With DFT-LDA, we obtain for the strontium platinum fluoride SrPtF6 in Fm-3m (+1.5% biaxial strain in the (001) plane) a strain energy E_s of 4.571 meV atom⁻¹ and a mean biaxial stress (tension positive) of 2.395 GPa. Calculations on Ga2Te5 in I4/m (+2.25% shear strain between [001] and [100]) with GGA-PBEsol yield a strain energy E_s of 0.854 meV atom⁻¹ and a shear stress τ of 0.405 GPa. With Stillinger-Weber (force field), we obtain for the cadmium mercury sulfide Cd3Hg2S5 in Imm2 (+0.75% biaxial strain in the (001) plane) a strain energy E_s of 0.949 meV atom⁻¹ and a mean biaxial stress (tension positive) of 0.791 GPa. With GGA-PBEsol, we obtain for the lead zirconium oxide Pb2Zr3O8 in C2/m (+1.5% biaxial strain in the (010) plane, other dimensions held) a strain energy E_s of 3.489 meV atom⁻¹ and a mean biaxial stress (tension positive) of 2.366 GPa.